[rev-vdW-DF2] Ta(CH3O)3 on N-terminated ε-TaN(10-11): shortest bond from adsorbate Ta to surface N = 2.08 Å, shortest bond from adsorbate Ta to surface Ta = 2.72 Å, shortest bond from adsorbate O to surface Ta = 2.15 Å, longest Ta-O bond length within the adsorbate = 2.09 Å, longest C-O bond length within the adsorbate = 1.45 Å